HSEsol run on BSb, Ge incorporated on the B sublattice in a sheet, site fraction 1/16 finished: total spin moment per cell = 1 μ_B, maximum site-projected spin moment = 0.128 μ_B
PBE+D3 run on InAlHgSe4 (space group C2) (remark: doubtful: it includes the strain energy of another functional's geometry) finished: mixing energy relative to HgIn2Se4 and HgAl2Se4 in the I-4 structure = 1.305 meV per atom
PBEsol run on SnZrHf2Pb4O12 (space group Amm2) (remark: doubtful) finished: directionally averaged hole effective mass (harmonic mean) = 0.606 m0
PBEsol run on HgCdSTe (space group R3m) finished: length of lattice vector a = 4.366 Å, unit-cell edge length c = 21.46 Å
PBE run on Co3Fe (space group Pm-3m) finished: net spin moment = 1.87 μB per atom
r2SCAN run on B2 MnNi(110) surface (space group Pm-3m), slab thickness = 6.2 Å (remark: doubtful: it includes the strain energy of another functional's geometry) finished: surface formation energy = 2.03 J/m2
PBE run on AlGa2In3N6 (space group P3m1), Zn incorporated on the In sublattice (site 1 of 3), with 16.7% zinc (remark: doubtful) finished: total spin moment per cell = 0.204 μ_B, maximum site-projected spin moment = 0.062 μ_B
LDA run on Bi3SbS2Te4 (space group Cm), neutral Te-on-Bi antisite (site 1 of 3), supercell size: 30 atoms finished: computed widest DOS gap near the Fermi level EF = 0.238 eV, computed E_gap (HOMO-LUMO) = 0.000 eV
PW91 run on GaSb, neutral Sb-on-Ga antisite, in the gallium-rich limit, using a cell of 32 atoms (remark: doubtful: it includes the strain energy of another functional's geometry) finished: formation energy E_f = 2.16 eV
LDA run on zinc-blende CdTe (space group F-43m), neutral Cd vacancy, 32-atom cell, Cd-rich (remark: doubtful) finished: formation energy E_f = 2.42 eV
LDA run on HfSn3S8 (space group P-3m1), sheet, 1 layer finished: computed VBM–CBM gap = 0.85 eV
HSE06@PBE run on Pb2SnO3 (space group P21/m), sheet, 1 layer finished: valence band maximum below the vacuum level = 5.15 eV